DD-PBE0 on r2SCAN geometries run on additional Sn atom dissolved in a-SiC:H (42% H), charge 0, mean over cells' lowest sites (remark: not checked against measurements; the glass is a bond-switching model) finished: solution energy relative to an isolated Sn atom = -1.12 eV
r2SCAN meta-GGA run on diniobium nitride (space group P-31m), iridium substitutional on niobium, rich limits set by the pure elements or spontaneous vacancies, ignoring other compounds (remark: not checked against measurements) finished: dissolution energy of Ir from bulk Ir (Nb-rich) = 2.70 eV, dissolution energy of Ir from bulk Ir (N-rich) = 1.13 eV
PBEsol on r2SCAN geometries run on molybdenum disilicide (space group I4/mmm), rhodium substitutional on molybdenum, rich limits set by the pure elements or spontaneous vacancies, ignoring other compounds (remark: not checked against measurements; may not be converged with the cell's size) finished: dissolution energy of Rh from bulk Rh (Mo-rich) = 1.04 eV, dissolution energy of Rh from bulk Rh (Si-rich) = -0.77 eV
optB86b-vdW on r2SCAN geometries run on tantalum carbide (space group Fm-3m), rhenium interstitial (remark: not checked against measurements) finished: Re defect formation energy (reference: elemental bulk Re) = 10.52 eV
RPBE on r2SCAN geometries run on zirconium diboride (space group P6/mmm), vanadium interstitial (remark: not checked against measurements; may not be converged with the cell's size) finished: V defect formation energy (reference: elemental bulk V) = 9.78 eV
r2SCAN meta-GGA run on MoC (space group P-6m2), Hf on Mo's site, rich limits set by the pure elements or spontaneous vacancies, ignoring other compounds (remark: not checked against measurements) finished: dissolution energy of Hf from bulk Hf (Mo-rich) = 0.47 eV, dissolution energy of Hf from bulk Hf (C-rich) = 0.04 eV
RPBE on r2SCAN geometries run on HfC (space group Fm-3m), Si on Hf's site (remark: not checked against measurements) finished: solution energy of Si relative to bulk Si and bulk Hf = 5.41 eV
r2SCAN+rVV10 on r2SCAN geometries run on interstitial W in amorphous Ta3N5, charge +3, Fermi level at mid-gap, mean over cells' lowest sites (remark: not checked against measurements; a learned potential made the glass; charge or spin leaves the guest in some cells; the glass settled further in some cells; an electronic state is unsure) finished: formation energy in the W-rich limit (bulk W reference) = -3.17 eV, solution energy relative to an isolated W atom = -11.53 eV
PBEsol on r2SCAN geometries run on interstitial In in amorphous W4N, relaxed from the largest voids, mean over sites (remark: not checked against measurements; a learned potential made the glass; an estimate, as the glass settled further at some sites) finished: formation energy in the In-rich limit (bulk In reference) = 1.58 eV
r2SCAN+rVV10 on rescaled r2SCAN geometries run on cobalt disilicide (space group Fm-3m), oxygen interstitial, most stable site, O taken from H2O with release of H2 (remark: not checked against measurements) finished: heat of solution without zero-point correction = 1.36 eV, energy of solution corrected for zero-point vibrations using r2SCAN frequencies = 1.13 eV
PBEsol on r2SCAN geometries run on platinum dialuminide (space group Fm-3m), iridium substitutional on platinum (remark: not checked against measurements) finished: solution energy of Ir relative to bulk Ir and bulk Pt = 0.64 eV
RPBE on r2SCAN geometries run on TiTaN2 (space group I4_1/amd), rhenium substitutional on titanium, an ordered alloy (remark: not checked against measurements) finished: solution energy of Re relative to bulk Re and bulk Ti = 4.81 eV
RPBE on rescaled r2SCAN geometries run on rhodium silicide (space group Pnma), bromine interstitial, most stable site, Br taken from HBr with release of H2 (remark: not checked against measurements; the lowest interstitial has a host atom off its site, which may take a high barrier to reach; the small cell strains the interstitial, raising its energy) finished: heat of solution without zero-point correction = 6.22 eV, energy of solution corrected for zero-point vibrations using r2SCAN frequencies = 6.22 eV
r2SCAN meta-GGA run on RuTi (space group Pm-3m), lithium substitutional on ruthenium, rich limits set by the pure elements or spontaneous vacancies, ignoring other compounds (remark: not checked against measurements) finished: dissolution energy of Li from bulk Li (Ru-rich) = 2.07 eV, dissolution energy of Li from bulk Li (Ti-rich) = 0.37 eV
rev-vdW-DF2 on r2SCAN+rVV10 geometries run on amorphous TiSi2O6, one NH3 molecule, at one cell's lowest site, centred 2.26 Å from the nearest atom of the undisturbed glass, closest contact H to O 1.79 Å (remark: not checked against measurements; a learned potential made the glass; bonds of the glass change) finished: incorporation energy E_inc (free-gas reference, negative means bound) = -1.44 eV
r2SCAN meta-GGA run on iridium monosilicide (space group Pnma), bismuth substitutional on silicon, rich limits set by the pure elements or spontaneous vacancies, ignoring other compounds (remark: not checked against measurements) finished: dissolution energy of Bi from bulk Bi (Ir-rich) = 1.43 eV, dissolution energy of Bi from bulk Bi (Si-rich) = 2.89 eV